Simulation summary

DFT-r2SCAN predicts that fluorine substituting for oxygen in amorphous InGaZnO₄ (in place of O that had bonds to Ga (1.85 Å), Zn (2.05 Å) and In (2.16 and 2.55 Å), n-type limit (EF at CBM), ½F₂ and ½O₂ reservoirs) (remark: a learned potential made the glass; not checked against measurements; one site in one model) has a charged-state formation energy (q = +1) of -1.05 eV.
r2SCAN+rVV10 predicts that the band of the O-H stretch of weakly hydrogen-bonded OH bonded to Si (the higher in wavenumber of 2 such; 2 modes per cell) at the reacting site after the step O-H* + HfBr4 → O-HfBr3* + HBr on α-cristobalite SiO₂(101) slab bearing 4.9 single silanols (≡Si-OH) per square nanometer of surface (lateral cell size 1.6 nm²) (remark: not checked against measurements; the product may have lower forms) has an infrared band strength per cell for out-of-plane polarisation of 95 km/mol.
transition-state theory on ωB97M-V//r2SCAN+rVV10 predicts that (cyclopentadienyl)tris(dimethylamido)hafnium adsorbed on a full inhibitor layer of (dimethylamino)trimethylsilane (bound by SiMe3(NMe2) + H* → SiC3H9* + C2H7N; 2.5 per nm²) on amorphous HfO₂ with 6.7 OH/nm² (lateral cell area: 1.19 nm²) (remark: not checked against measurements; one patch of a glass that a learned potential made; with estimated vibrations) has an activation energy for molecular desorption from the Arrhenius equation at 250 °C of 0.90 eV, a decadic logarithm of the molecular desorption rate constant in s⁻¹ at 150 °C of 8.3, a decadic logarithm of the molecular desorption rate constant in s⁻¹ at 250 °C of 10.4 and a decadic logarithm of the molecular desorption rate constant in s⁻¹ at 350 °C of 11.8.
optB88-vdW//rev-vdW-DF2 gives the W(CH₃)Cl₄* + H* → WCl₄* + CH₄* step on the (110) surface of W (remark: the same calculation in rev-vdW-DF2 missed its lab check; the path may rise further; only an estimate, as no saddle converged) an activation barrier with respect to the separately adsorbed reactants of 1.38 eV.
harmonic transition-state theory on optB88-vdW//rev-vdW-DF2 gives RuH₂(PF₃)_ads → RuH(PF₃)_ads + H_ads on aluminum-terminated RuAl(100) (remark: the same calculation in rev-vdW-DF2 missed its lab check on barriers) a lg(k_fwd/s⁻¹) at 200 °C of 3.1, a lg(k_fwd/s⁻¹) at 300 °C of 4.9, a lg(k_fwd/s⁻¹) at 400 °C of 6.3 and a log₁₀(k_−1/s⁻¹), reverse step, per site with θ = 1 for each reacting adsorbate, T = 300 °C of 10.1.
r2SCAN+rVV10//rev-vdW-DF2 gives the reaction SiHCl2* → SiHCl* + Cl* on Si-terminated ZrSi2(021) (axes c < a < b) (remark: the same calculation in rev-vdW-DF2 missed its lab check) a forward activation barrier from the adsorbed reactant of 0.43 eV.
r2SCAN-D4//ωB97X-D3(BJ) gives the gas-phase dissociative electron attachment e⁻ + AlH(NMe2) → AlH⁻ + NMe2 (remark: not checked against measurements) a thermodynamic energy threshold E_thr at 0 K of 2.20 eV.
rev-vdW-DF2//r2SCAN+rVV10 predicts that MoO2Cl2 adsorbed on Si(100)-(2×1):Cl with one Cl per dimer atom (lateral cell area: 1.18 nm²) (remark: not checked against measurements) has an adsorption energy for molecular (undissociated) adsorption, negative if favourable of -0.26 eV.
DD-PBE0 on HSE06 geometries predicts that an Al substitutional on Ti in tetragonal SrTiO₃ (charge 0, spin 1/2, about C1 symmetry, nucleus: O with 1 Al at 1.90 Å, 1 Ti at 1.96 Å and 4 Sr at 2.75 to 2.78 Å, 2.61 Å from the atom with the most spin) (remark: this charge is never the stable one; some of the distortion may be the host's own) has an a_iso(¹⁷O) of -12.3 MHz, an anisotropic ¹⁷O hyperfine coupling constant b (A∥ = a + 2b) of -18.5 MHz and a spin density integrated over the atom's Voronoi cell of 0.112 electrons.
DD-PBE0 on HSE06 geometries predicts that the Ge vacancy in zinc-blende SiGe (an ordered alloy, charge -3, spin 1/2, about C2v symmetry, nucleus: Si with 4 Ge at 2.40 to 2.43 Å, 4.32 Å from the atom with the most spin, mean of 4 alike) (remark: a lower, rearranged state exists; the state is in doubt; the isotropic part lacks core polarization) has a Fermi-contact hyperfine coupling a for silicon-29 of -13.0 MHz and an anisotropic ²⁹Si hyperfine constant b (A∥ = a + 2b) of -2.23 MHz.
transition-state theory on r2SCAN+rVV10 gives bis(ethylcyclopentadienyl)ruthenium adsorbed on a full inhibitor layer of C6H6 (bound by C6H6 → C6H6*; 2.5 per nm²) on clean Ru(0001) (1.57 nm² slab cell, gas phase at 10 Pa) (remark: not checked against measurements; with estimated vibrations) a log10 θ_mol,eq (fractional, non-reactive) at 250 °C of -7.4.
r2SCAN+rVV10 gives a 3-atom W cluster on β-Si3N4(0001) with 6.0 Si-H and 6.0 NH per nm² (most stable structure found, including reactions with the surface) (remark: it reacts with the surface, and a lower structure may well be missing) a d_min(W-W) in the cluster of 2.40 Å, a distance to the nearest surface H atom of 1.85 Å, a net Bader charge of the cluster of 2.26 e, a cluster-projected net spin moment, Hirshfeld scheme of 1.8 μB and an adhesion energy from a single-point free-cluster reference at the supported geometry (positive if bound) of 7.31 eV.
r2SCAN with semicore states predicts that an O atom (bonded to 3 In at 2.09 to 2.12 Å) in amorphous In-Ga-Zn oxide (In:Ga:Zn = 2:1:1) (defect-free, quenched sample 3) (remark: such values missed their lab check; a learned potential made the glass) has a ¹⁷O QCC (C_Q) of 4.53 MHz.
PBEsol on r2SCAN+rVV10 geometries predicts that rutile TiO2 with 2 Al for Ti and 1 O vacancy in 16 formula units (lowest arrangement found, (110) film at +2% biaxial strain, space group Cm, the ideal rutile cell's axes a ≤ b) (remark: this method missed its lab check; the rutile cell can't hold a distortion that may lower it; for one orientation of the dopants) has an optical dielectric constant along the a axis of 6.19, a relative permittivity at optical frequencies for E ∥ b of 6.19 and a c-axis electronic dielectric constant of 7.40.
r2SCAN+rVV10 predicts that one Mg atom on free-standing pristine graphene (remark: not checked against measurements) has an energy barrier for passing through the monolayer from the landing site of 10.17 eV.
RPBE//rev-vdW-DF2 predicts that CHNH₂* dissociation to CHNH* and H* on NiSi(010) with mixed Ni/Si termination (indexed with b < a < c) (remark: not checked against measurements) has a surface reaction energy ΔE, each adsorbate in its own cell of -0.11 eV.
DFT-r2SCAN predicts that C on O's site in beta-Ga2O3 (space group C2/m) (on the O site with 3 Ga neighbours at a mean 1.91 Å, net spin 0 μB at charge +4 and 1 μB at charge +3, in a metastable form at charge +4) (remark: it has rearranged away from the named sites; one charge is never the lowest (negative U); an unsure charge correction; from an extrapolated curve; such values missed their lab check) has a structural relaxation energy of the q = +3 state from the atomic positions of the q = +4 state of 1.40 eV and a S (q = +3, from the q = +4 geometry) of 34.
ωB97M-V//r2SCAN+rVV10 predicts that AsH2(tBu) adsorbed on hydroxylated α-Al2O3(0001), with 15.3 bridging OH per nm² (molecularly adsorbed at 0.73 per nm²) (remark: not checked against measurements) has an E_ads (negative for stable adsorption) of -0.55 eV.
r2SCAN-D4//ωB97X-D3(BJ) predicts that the fragmentation of an isolated Ru(C₄H₆)(CO) molecule into Ru(C₄H₆)⁻ and CO upon electron attachment (ligand: butadiene) (remark: not checked against measurements) has a thermodynamic energy threshold E_thr at 0 K of 2.19 eV.
optB88-vdW//rev-vdW-DF2 gives the bond-breaking step CH₃OH* → CH₂OH* + H* on chlorine-precovered rhodium (111), 7.0 Cl nm⁻² (simulation cell of 1.01 nm² in the surface plane) (remark: not checked against measurements) a surface reaction energy ΔE, each adsorbate in its own cell of 0.56 eV.
r2SCAN-D4/SMD//B3LYP-D4 gives the aqueous cleavage of the Si-O bond of Si(OH)3-OAl(OH)3⁻ (a cluster model of a silicate of Al) by water (associative pathway in pure water, 3 extra explicit H2O) (remark: this method missed its lab check; includes the metal's uptake of water; the metal may hold too few waters; forms with a further bridge, which can be much lower, were left out) a ΔG of the reactant complex vs. separated reactants (25 °C) of -11.6 kJ/mol, a G(TS1) − ΣG(isolated reactants) at 25 °C (Si–O bond formation and 2 H transfers) of 92.3 kJ/mol, a Gibbs free energy of the intermediate (adduct) relative to the separated reactants at 25 °C of 52.1 kJ/mol, a Gibbs free energy of TS2 (Si–O bond cleavage) relative to the separated reactants at 25 °C of 54.0 kJ/mol and a relative free energy of the product complex (PC) at 25 °C, with the sum of the isolated reactants set to zero of 8.4 kJ/mol.
HSE06 (partly with r2SCAN force constants) + T-matrix and Boltzmann transport predicts that substitutional Ru in cubic diamond (C) (N_defect = 1E+20 cm-3, zero defect charge) (remark: the same calculation in r2SCAN missed its lab check; from a small supercell, whose images affect the defect strongly) has an average mass-only phonon-defect scattering rate at 4 THz of 3.6 ns⁻¹, an average mass-only phonon-defect scattering rate at 6 THz of 44 ns⁻¹, an average mass-only phonon-defect scattering rate at 8 THz of 680 ns⁻¹, an average mass-only phonon-defect scattering rate at 12 THz of 140 ns⁻¹, an average mass-only phonon-defect scattering rate at 16 THz of 65 ns⁻¹ and an average mass-only phonon-defect scattering rate at 24 THz of 75 ns⁻¹.
RPBE//rev-vdW-DF2 gives SiHF₃ on the (211) surface of iridium (remark: the same calculation in rev-vdW-DF2 missed its lab check) an adsorption energy (negative values indicate binding) of 0.15 eV and a reaction energy to form it from the gases HF, SiH₄ and H₂ of -3.37 eV.
CCSD(T)//PBE0-D3(BJ) predicts that the gas-phase reaction HfCl3(NMe2) → HfHCl3 + MeN=CH2 (remark: not checked against measurements) has a molar enthalpy of reaction, Δ_rH_m, at 298 K of 231.8 kJ/mol.